r2SCAN+U gives monoclinic AgCoF3 (space group P2_1/m) a largest site-resolved magnetic moment of 2.62 Bohr magnetons, a μ0M of 0.00 T and an energy gain of the FM state over the most stable alternative spin configuration of -8 meV per magnetic atom.

r2SCAN+rVV10 predicts that NaVSi2O6 pyroxene has a largest site-resolved magnetic moment of 1.49 Bohr magnetons, a μ0M of 0.00 T and an energy gain of the FM state over the most stable alternative spin configuration of -14 meV per magnetic atom.

DFT (r2SCAN) predicts that KTlHgF6 (space group P-6) has a crystal density of 7.74 g/cm³, an E_compound − E_competing phases of 33 meV/atom and an atomization energy per atom of 3.05 eV atom⁻¹.

r2SCAN+rVV10 predicts that orthorhombic Sr3VN3 (space group Cmcm) has a calculated energy band gap of 1.04 eV.

DFT (r2SCAN) predicts that hexagonal RbCoBr3 (space group P6_3/mmc) has a crystal density of 4.28 g/cm³, an E_compound − E_competing phases of 9 meV/atom and an atomization energy per atom of 3.10 eV atom⁻¹.

DFT-PBE gives cubic Cs2NaYH6 (space group Fm-3m) a volume per atom of 20.2 Å3/atom.

r2SCAN+rVV10 gives orthorhombic Ta4MoCN4 (space group Amm2) a net magnetic moment μ of 0.00 μB per atom.

DFT (r2SCAN) predicts that KIn2F7 (space group Cmmm) has a net magnetic moment μ of 0.00 μB per atom.

DFT-PBE predicts that hexagonal CsNbCl6 (space group P6_322) has a net magnetic moment μ of 0.00 μB per atom.